Calculated properties

formula & space group & case & method & result & measured \\
\hline
tetragonal Li4PbSe2I2 & P4/mmm & neutral Pb-on-Se antisite defect, 36-atom supercell & PBEsol & calculated width of the largest electronic gap close to EF 0.442 eV; calculated HOMO-LUMO energy gap ΔEHL 0.442 eV & - \\
tetragonal LiH2N & P42/ncm & - & HSEsol & calculated width of the largest electronic gap close to EF 4.857 eV; calculated HOMO-LUMO energy gap ΔEHL 4.857 eV & - \\
rhombohedral AgNO3 & R3c & neutral vacancy on the N sublattice, 40-atom supercell & HSE06@PBE & calculated width of the largest electronic gap close to EF 2.159 eV; calculated HOMO-LUMO energy gap ΔEHL 2.159 eV; maximum site-projected spin moment 0.229 Bohr magnetons & - \\
trigonal Na3Cl2I & P-3m1 & biaxially strained by +2.4% in the ordered crystal's own (0001) plane & PBE & calculated width of the largest electronic gap close to EF 3.091 eV; calculated HOMO-LUMO energy gap ΔEHL 3.091 eV & - \\
monoclinic GaAl3As4 & Pm & neutral O interstitial, 32-atom supercell & HSE06@PBE & calculated width of the largest electronic gap close to EF 1.831 eV; calculated HOMO-LUMO energy gap ΔEHL 1.831 eV & undoped Ga0.25Al0.75As (alloy, F-43m): band gap 2.0 eV (300 K, indirect, Schottky barrier photoresponse) \\
rhombohedral Ge3Si11 & R3m & - & PBEsol & calculated width of the largest electronic gap close to EF 0.275 eV; calculated HOMO-LUMO energy gap ΔEHL 0.275 eV & - \\
hexagonal YAgO2 & P63/mmc & biaxially strained by +1.2% in the ordered crystal's own (0001) plane & HSE06@PBE & calculated width of the largest electronic gap close to EF 3.811 eV; calculated HOMO-LUMO energy gap ΔEHL 3.811 eV & - \\
Mg2GeSiO6 & R3 & neutral Ge-on-Si antisite, 40-atom cell & HSEsol & calculated width of the largest electronic gap close to EF 6.086 eV; calculated HOMO-LUMO energy gap ΔEHL 6.086 eV & - \\